First-principles data

Co7Ni3 (Amm2)
functional: DFT-r2SCAN
shear modulus of elasticity: 104 GPa
Young's modulus: 269 GPa
Poisson's coefficient ν: 0.29
theoretical density: 9.15 g/cm³
K: 217 GPa
universal anisotropy index (5G_V/GR + KV/KR − 6): 1.5

Mg6IrIn2 (P-62m)
functional: DFT-r2SCAN
shear modulus of elasticity: 30.7 GPa
Young's modulus: 77.3 GPa
Poisson's coefficient ν: 0.26
theoretical density: 5.07 g/cm³
K: 53.7 GPa
universal anisotropy index (5G_V/GR + KV/KR − 6): 0.14

YPt3Sn (#107)
functional: DFT-r2SCAN
shear modulus of elasticity: 44.3 GPa
Young's modulus: 118 GPa
Poisson's coefficient ν: 0.34
theoretical density: 13 g/cm³
K: 120 GPa
universal anisotropy index (5G_V/GR + KV/KR − 6): 0.47

Na2LiAlP2 (Cmce)
functional: DFT-r2SCAN
shear modulus of elasticity: 30.8 GPa
Young's modulus: 74.8 GPa
Poisson's coefficient ν: 0.21
theoretical density: 2.09 g/cm³
K: 43.5 GPa
universal anisotropy index (5G_V/GR + KV/KR − 6): 0.29

Be3(PO4)2·2H2O (C2/c)
functional: DFT-r2SCAN
shear modulus of elasticity: 40.8 GPa
Young's modulus: 98.7 GPa
Poisson's coefficient ν: 0.21
theoretical density: 2.43 g/cm³
K: 49.8 GPa
universal anisotropy index (5G_V/GR + KV/KR − 6): 1.7

Pt3Sn2Ge2 (#12)
functional: DFT-r2SCAN
shear modulus of elasticity: 35.0 GPa
Young's modulus: 95.5 GPa
Poisson's coefficient ν: 0.36
theoretical density: 11.5 g/cm³
K: 116 GPa
universal anisotropy index (5G_V/GR + KV/KR − 6): 2.1

Cs3Bi2Cl9 (cesium nonachlorodibismuthate) (#164)
functional: r2SCAN+rVV10
shear modulus of elasticity: 8.5 GPa
Young's modulus: 21.6 GPa
Poisson's coefficient ν: 0.27
theoretical density: 4.08 g/cm³
K: 15.8 GPa
universal anisotropy index (5G_V/GR + KV/KR − 6): 0.04
experimental value: Cs3Bi2Cl9 (Pnma): density = 3.848 g/cm³ (298 K)

Ti2IrPtCu2Al2 (P-4m2)
functional: DFT-r2SCAN
shear modulus of elasticity: 51.0 GPa
Young's modulus: 140 GPa
Poisson's coefficient ν: 0.38
theoretical density: 9.78 g/cm³
K: 188 GPa
universal anisotropy index (5G_V/GR + KV/KR − 6): 3.5

Mg3BN3 (magnesium boron nitride) (#176)
functional: DFT-r2SCAN
shear modulus of elasticity: 95.9 GPa
Young's modulus: 235 GPa
Poisson's coefficient ν: 0.22
theoretical density: 2.96 g/cm³
K: 140 GPa
universal anisotropy index (5G_V/GR + KV/KR − 6): 0.37
experimental value: Mg3BN3 (hexagonal, Mg3BN3(I), low-pressure phase, P63/mmc): density = 2.4 g/cm³ (calculated from lattice parameters)

LuCuO2 (#194)
functional: DFT-r2SCAN
shear modulus of elasticity: 39.5 GPa
Young's modulus: 108 GPa
Poisson's coefficient ν: 0.37
theoretical density: 7.76 g/cm³
K: 131 GPa
universal anisotropy index (5G_V/GR + KV/KR − 6): 3.7

HfGeSe4 (#36)
functional: r2SCAN+rVV10
shear modulus of elasticity: 22.3 GPa
Young's modulus: 54.2 GPa
Poisson's coefficient ν: 0.22
theoretical density: 6.46 g/cm³
K: 27.5 GPa
universal anisotropy index (5G_V/GR + KV/KR − 6): 1.5

La8As3PS4 (#166)
functional: r2SCAN+rVV10
shear modulus of elasticity: 45.7 GPa
Young's modulus: 115 GPa
Poisson's coefficient ν: 0.26
theoretical density: 5.72 g/cm³
K: 79.3 GPa
universal anisotropy index (5G_V/GR + KV/KR − 6): 1.2

Na2Te2O7 (#74)
functional: DFT-r2SCAN
shear modulus of elasticity: 81.0 GPa
Young's modulus: 196 GPa
Poisson's coefficient ν: 0.21
theoretical density: 5.01 g/cm³
K: 110 GPa
universal anisotropy index (5G_V/GR + KV/KR − 6): 0.23

Ca2MnPt7P3 (#119)
functional: DFT-r2SCAN
shear modulus of elasticity: 56.6 GPa
Young's modulus: 152 GPa
Poisson's coefficient ν: 0.34
theoretical density: 12.1 g/cm³
K: 163 GPa
universal anisotropy index (5G_V/GR + KV/KR − 6): 0.01

Nb8Ga (#69)
functional: DFT-r2SCAN
shear modulus of elasticity: 48.2 GPa
Young's modulus: 132 GPa
Poisson's coefficient ν: 0.37
theoretical density: 8.46 g/cm³
K: 173 GPa
universal anisotropy index (5G_V/GR + KV/KR − 6): 0.12

La3Sc (#221)
functional: DFT-r2SCAN
shear modulus of elasticity: 19.3 GPa
Young's modulus: 47.9 GPa
Poisson's coefficient ν: 0.24
theoretical density: 5.67 g/cm³
K: 30.4 GPa
universal anisotropy index (5G_V/GR + KV/KR − 6): 0.39

MgIrAl2 (#63)
functional: DFT-r2SCAN
shear modulus of elasticity: 39.3 GPa
Young's modulus: 104 GPa
Poisson's coefficient ν: 0.32
theoretical density: 6.62 g/cm³
K: 96.2 GPa
universal anisotropy index (5G_V/GR + KV/KR − 6): 1.3

Tl2Ni(CN)4 (#14)
functional: DFT-r2SCAN
shear modulus of elasticity: 7.5 GPa
Young's modulus: 20.0 GPa
Poisson's coefficient ν: 0.33
theoretical density: 4.74 g/cm³
K: 18.4 GPa
universal anisotropy index (5G_V/GR + KV/KR − 6): 2.1

Ca3Zn2P4 (#12)
functional: DFT-r2SCAN
shear modulus of elasticity: 41.3 GPa
Young's modulus: 102 GPa
Poisson's coefficient ν: 0.24
theoretical density: 3.41 g/cm³
K: 65.2 GPa
universal anisotropy index (5G_V/GR + KV/KR − 6): 0.34

YAg(SeO4)2 (R-3)
functional: DFT-r2SCAN
shear modulus of elasticity: 14.8 GPa
Young's modulus: 39.3 GPa
Poisson's coefficient ν: 0.33
theoretical density: 4.78 g/cm³
K: 37.1 GPa
universal anisotropy index (5G_V/GR + KV/KR − 6): 0.85

Ce3Ni6Si2 (#229)
functional: DFT-r2SCAN
shear modulus of elasticity: 51.0 GPa
Young's modulus: 132 GPa
Poisson's coefficient ν: 0.29
theoretical density: 8.16 g/cm³
K: 107 GPa
universal anisotropy index (5G_V/GR + KV/KR − 6): 0.24

Zr4Ir3 (#166)
functional: DFT-r2SCAN
shear modulus of elasticity: 52.6 GPa
Young's modulus: 143 GPa
Poisson's coefficient ν: 0.36
theoretical density: 11.4 g/cm³
K: 170 GPa
universal anisotropy index (5G_V/GR + KV/KR − 6): 0.30

Ca2RhF8 (#12)
functional: DFT-r2SCAN
shear modulus of elasticity: 26.6 GPa
Young's modulus: 71.1 GPa
Poisson's coefficient ν: 0.34
theoretical density: 3.77 g/cm³
K: 71.4 GPa
universal anisotropy index (5G_V/GR + KV/KR − 6): 5.5

Zr3Ni8Au (P3m1)
functional: DFT-r2SCAN
shear modulus of elasticity: 77.5 GPa
Young's modulus: 204 GPa
Poisson's coefficient ν: 0.32
theoretical density: 9.69 g/cm³
K: 187 GPa
universal anisotropy index (5G_V/GR + KV/KR − 6): 0.24

Sc3FeAl3Si2 (#189)
functional: DFT-r2SCAN
shear modulus of elasticity: 86.9 GPa
Young's modulus: 205 GPa
Poisson's coefficient ν: 0.18
theoretical density: 3.64 g/cm³
K: 108 GPa
universal anisotropy index (5G_V/GR + KV/KR − 6): 0.19

Cu3Mn2F12·12H2O (P-1)
functional: r2SCAN+U
shear modulus of elasticity: 16.1 GPa
Young's modulus: 42.1 GPa
Poisson's coefficient ν: 0.31
theoretical density: 2.73 g/cm³
K: 34.8 GPa
universal anisotropy index (5G_V/GR + KV/KR − 6): 0.62

MnFe2(PO4)3 (C2/c)
functional: r2SCAN+U
shear modulus of elasticity: 48.8 GPa
Young's modulus: 128 GPa
Poisson's coefficient ν: 0.32
theoretical density: 3.50 g/cm³
K: 112 GPa
universal anisotropy index (5G_V/GR + KV/KR − 6): 0.71

Sr4RhPd (#15)
functional: DFT-r2SCAN
shear modulus of elasticity: 11.4 GPa
Young's modulus: 30.1 GPa
Poisson's coefficient ν: 0.32
theoretical density: 4.67 g/cm³
K: 27.3 GPa
universal anisotropy index (5G_V/GR + KV/KR − 6): 2.3

MgSiSe3 (#14)
functional: r2SCAN+rVV10
shear modulus of elasticity: 14.3 GPa
Young's modulus: 36.0 GPa
Poisson's coefficient ν: 0.26
theoretical density: 3.76 g/cm³
K: 22.9 GPa
universal anisotropy index (5G_V/GR + KV/KR − 6): 0.77

NbPtZn (#194)
functional: DFT-r2SCAN
shear modulus of elasticity: 79.4 GPa
Young's modulus: 211 GPa
Poisson's coefficient ν: 0.33
theoretical density: 12.8 g/cm³
K: 204 GPa
universal anisotropy index (5G_V/GR + KV/KR − 6): 0.63

Ti2VAl (#225)
functional: DFT-r2SCAN
shear modulus of elasticity: 62.3 GPa
Young's modulus: 159 GPa
Poisson's coefficient ν: 0.28
theoretical density: 4.51 g/cm³
K: 120 GPa
universal anisotropy index (5G_V/GR + KV/KR − 6): 1.1

Ca3Ni6SiB2 (R-3m)
functional: DFT-r2SCAN
shear modulus of elasticity: 59.2 GPa
Young's modulus: 152 GPa
Poisson's coefficient ν: 0.28
theoretical density: 5.41 g/cm³
K: 115 GPa
universal anisotropy index (5G_V/GR + KV/KR − 6): 0.13